Compound & Symmetry & Method & Remark & Result \\
\hline
Sc4Hf3ZrN8 & R-3m & r²SCAN & - & reflectance at 450 nm 4 %; reflectance at 550 nm 76 %; reflectance at 633 nm 89 %; reflectance at 650 nm 90 % \\
Zr$_{3}$Ti$_{2}$Zn$_{3}$ & #71 & r²SCAN & - & Zr 4d contribution to N(E$_{F}$) in states per eV per Zr atom 0.63; Ti 3d contribution to N(E$_{F}$) in states per eV per Ti atom 0.68; Zn 3d contribution to N(E$_{F}$) in states per eV per Zn atom 0.010 \\
AgZnNiF$_{6}$ & #15 & HSE & - & calculated energy gap 2.09 eV \\
Fr$_{3}$NpCl$_{6}$ & #12 & HSE & - & calculated min. direct gap 3.37 eV \\
ScZr$_{2}$PdCu$_{2}$Al$_{3}$ & #38 & r²SCAN & - & stiffness coefficient c$_{11}$ 175 GPa; stiffness coefficient c$_{12}$ 107 GPa; stiffness coefficient c$_{13}$ 98.9 GPa; stiffness coefficient c$_{22}$ 192 GPa; stiffness coefficient c$_{23}$ 81.3 GPa; stiffness coefficient c$_{33}$ 200 GPa \\
Ag$_{10}$Ge$_{3}$S$_{11}$ & #2 & r²SCAN & - & average partial charge on silver by Bader partitioning 0.42 e; average partial charge on germanium by Bader partitioning 1.41 e; average partial charge on sulfur by Bader partitioning -0.77 e \\
Cu8AgAl4 & Pmm2 & r²SCAN & - & ε′(633 nm) -9.4; ε$_{2}$ at 633 nm 19 \\
NpBr6Cl & C2/m & r²SCAN+rVV10 & - & effective mass of holes in the c direction 1.6 m_e; b-axis hole effective mass 32 m_e; m$_{h}$* normal to the bc plane 42 m_e \\
LiAg2BrCl2 & Cmc21 & r²SCAN+rVV10 shifted to the HSE06 gap & - & refractive index along the a axis at 589 nm 1.89; n (E ∥ b, λ = 589 nm) 1.92; refractive index along the c axis at 589 nm 1.97 \\
BaEuAg2Se2F2 & P4mm & r²SCAN & - & average partial charge on silver by Bader partitioning 0.23 e; average partial charge on barium by Bader partitioning 1.57 e; average partial charge on europium by Bader partitioning 1.63 e; average partial charge on selenium by Bader partitioning -0.98 e; average partial charge on fluorine by Bader partitioning -0.85 e \\
Fr$_{2}$Mg$_{2}$Te$_{3}$ & #12 & r²SCAN+rVV10 & - & mean Fr Bader volume 46.2 Å^3; mean Mg Bader volume 7.5 Å^3; mean Te Bader volume 58.9 Å^3 \\
Hf$_{4}$TaZn$_{3}$ & #123 & r²SCAN & - & N(E$_{F}$) including spin-orbit coupling 0.63 per eV per atom; E$_{coh}$ with spin-orbit coupling 4.66 eV per atom \\
In$_{2}$PaI$_{4}$Cl$_{2}$ & #12 & r²SCAN+rVV10 & - & E above hull 48 meV/atom; cohesive energy 3.43 eV per atom; crystal density 5.04 g cm⁻³; formation enthalpy with spin-orbit coupling -1.134 eV per atom \\
La$_{4}$Ru$_{3}$ & #12 & r²SCAN & metallic, and in good metals electrons carry most of the heat & Pugh ratio (K/G) 4.96; longitudinal sound velocity 3.08 km s⁻¹; transverse elastic wave velocity v$_{t}$ 1.23 km s⁻¹; mean sound velocity v$_{m}$ 1.39 km s⁻¹; Debye temperature 142 K; amorphous limit of the lattice thermal conductivity 0.36 W m-1 K-1 \\
La$_{2}$Ir$_{3}$PtAl$_{4}$ & #115 & r²SCAN & - & unscreened Drude plasma energy 3.92 eV; smallest principal Drude plasma energy ħω_p 3.44 eV; lowest plasmon energy 15.02 eV; solar absorptance of an opaque sample 43 %; T$_{vis}$ of a 10 nm film 24 %; spectral width of the hyperbolic regime 0.00 eV \\
C20H15BrN2OS & P-1 & r²SCAN+rVV10 & - & effective mass of electrons 13.00 m_e \\
Mn3CoAs4 & P2/m & r²SCAN & - & nearest-neighbour bond length d(Co–As) 2.47 Å; nearest-neighbour bond length d(Mn–As) 2.53 Å \\
Ba$_{2}$Pt$_{4}$Ga$_{3}$Si & #115 & r²SCAN & - & reflectance at 450 nm 44 %; reflectance at 550 nm 63 %; reflectance at 633 nm 65 %; reflectance at 650 nm 65 % \\
Ca$_{3}$Pd$_{2}$Ga$_{4}$ & #12 & r²SCAN & - & main component V$_{zz}$ of the EFG tensor at Pd -4.78 ×10²¹ V/m²; EFG asymmetry parameter η at the Pd site 0.28; unsigned quadrupole coupling constant (QCC) of Pd 76.2 MHz; maximum palladium nuclear quadrupole resonance (NQR) frequency 22.5 MHz \\
CaIn$_{2}$TiO$_{6}$ & #146 & r²SCAN & - & Pugh ratio (K/G) 2.57; longitudinal sound velocity 6.72 km s⁻¹; transverse elastic wave velocity v$_{t}$ 3.40 km s⁻¹; mean sound velocity v$_{m}$ 3.81 km s⁻¹; Debye temperature 490 K; amorphous limit of the lattice thermal conductivity 1.4 W m-1 K-1 \\
Sr$_{6}$FeTi$_{3}$O$_{14}$ & #99 & r²SCAN+U & - & m(Fe) 3.48 μ_B \\
Ni$_{5}$Zn & #12 & r²SCAN & - & plasma frequency 5.73 eV; root mean square (RMS) electron velocity on the Fermi surface 3.78 ×10⁵ m/s; electrical resistivity times electron MFP 7.50 ×10⁻¹⁶ Ω m²; min. plasma freq. 5.14 eV; maximum plasma frequency 6.40 eV; best-axis ρλ 5.24 ×10⁻¹⁶ Ω m² \\
IrV$_{3}$O$_{9}$ & #15 & r²SCAN+U & - & stiffness coefficient c$_{44}$ 22.0 GPa; stiffness coefficient c$_{55}$ 38.8 GPa; stiffness coefficient c$_{66}$ 38.0 GPa; stiffness coefficient c$_{15}$ -4.6 GPa; stiffness coefficient c$_{25}$ 9.3 GPa; stiffness coefficient c$_{35}$ 8.4 GPa \\
MnTiVSe4 & Cm & r²SCAN & - & separation of the two highest valence bands in the VBM spin channel 0.07 eV \\